DFT results

1. TiTe in P4/nmm, sheet, 1 layer: MS-B86bl workfunction 3.7 eV
2. CoRh2Sb in No. 139, (100)-oriented surface, 5.9 Å film: HSE net magnetization 0.6 μ_B/atom